First-principles data

Formula	Space group	System	Method	Remark	Formation energy [eV]
tetragonal IrRh5S8	I-4m2	neutral rhodium-on-sulfur antisite defect (next to 1 Ir and 3 Rh), 28-atom cell, chemical potentials of the pure elements	DFT-PBEsol	doubtful	3.5
Ni8InSn2	Immm	neutral In-on-Sn antisite, 33-atom cell, from the pure elements	DFT (LDA)	doubtful: it includes the strain energy of another functional's geometry	0.5
rhombohedral Ca2Ir3Si	R-3m	neutral hydrogen interstitial defect, 24-atom cell, chemical potentials of the pure elements	BLYP	doubtful: it includes the strain energy of another functional's geometry	0.2
MgPd5Ga2	I4/mmm	neutral Pd vacancy (next to 4 Ga, 2 Mg and 6 Pd), 32-atom cell, from the pure elements	DFT-r2SCAN	-	1.5
trigonal Sc3ZnAl3Ge2	P31m	neutral scandium interstitial, 27-atom cell, chemical potentials of the pure elements	DFT-r2SCAN	-	3.6
tetragonal Ru8GeSi7	P4/mmm	neutral vacant silicon site (site 4 of 5), 32-atom cell, chemical potentials of the pure elements	DFT-PBEsol	-	1.9
MgGa2Al2	I4/mmm	neutral Mg-on-Al antisite, 45-atom cell, from the pure elements	DFT-HSE06	doubtful: it includes the strain energy of another functional's geometry	-0.1
hexagonal TaAl	P63/mmc	neutral tantalum-on-aluminum antisite defect, Ta-rich limit, 36-atom supercell	DFT-HSE06	doubtful: it includes the strain energy of another functional's geometry	0.5
trigonal Pt3TeS2Se3	P3m1	neutral vacant selenium site (site 3 of 3), 36-atom cell, chemical potentials of the pure elements	PET-MAD-S 1.6 (machine-learned potential)	doubtful: it includes the strain energy of another functional's geometry	2.2
orthorhombic Ti2TaAl3	Cmmm	neutral vacant aluminum site (next to 4 Al, 4 Ta and 4 Ti), 36-atom cell, chemical potentials of the pure elements	r²SCAN+D3(BJ)	doubtful: it includes the strain energy of another functional's geometry	3.3
trigonal Cd2Zn4S3Te3	P3m1	neutral vacant tellurium site (site 3 of 3), 48-atom cell, chemical potentials of the pure elements	PET-MAD-S 1.6 (machine-learned potential)	-	3.6
rhombohedral Sc5N4	R-3m	neutral vacant scandium site (site 1 of 3), N-rich limit, 36-atom supercell	DFT-r2SCAN	-	2.3
cubic Na16Ba6N	Im-3m	neutral vacant sodium site (6-fold site), 46-atom cell, chemical potentials of the pure elements	vdW-DF-cx	doubtful: it includes the strain energy of another functional's geometry	0.8
monoclinic Ga3AlN2As2	Pm	neutral lithium interstitial defect, 32-atom cell, chemical potentials of the pure elements	r²SCAN+D3(BJ)-ATM	doubtful: it includes the strain energy of another functional's geometry	-0.8
CaY2Cu	P4/mmm	neutral Y interstitial, 32-atom cell, from the pure elements	DFT-r2SCAN	-	1.9
cubic TiAgCu4	F-43m	neutral silver-on-copper antisite defect, 24-atom cell, chemical potentials of the pure elements	DFT-PBEsol	-	0.8
RbNiInCl6	P312	neutral In interstitial, 27-atom cell, from the pure elements	DFT-PBEsol	-	0.5
triclinic Cd3ZnS3Te	P1	neutral vacant tellurium site (next to 2 Cd and 2 Zn), 32-atom cell, chemical potentials of the pure elements	DFT-PBEsol	-	2.4
hexagonal LiBaP	P63/mmc	neutral vacant lithium site, 24-atom cell, chemical potentials of the pure elements	DFT-PBEsol	-	1.7
trigonal Zr10Ga6C	P-31m	neutral vacant zirconium site (site 2 of 3), 34-atom cell, chemical potentials of the pure elements	DFT-PBEsol	-	2.5
orthorhombic MgHf2O5	Cmc21	neutral hafnium-on-magnesium antisite defect, 32-atom cell, chemical potentials of the pure elements	DFT-r2SCAN	-	2.2
hexagonal Mg3Ir2RhSn3	P-62m	neutral vacant tin site, 27-atom cell, chemical potentials of the pure elements	DFT-HSE06	doubtful: it includes the strain energy of another functional's geometry	2.2
trigonal Ta3TiC2Sn2	P3m1	neutral tantalum interstitial, 32-atom cell, chemical potentials of the pure elements	DFT-HSE06	doubtful: it includes the strain energy of another functional's geometry	6.7
monoclinic Bi2Sb2SeTe5	C2/m	neutral vacant antimony site, 40-atom cell, chemical potentials of the pure elements	DFT (LDA)	-	1.9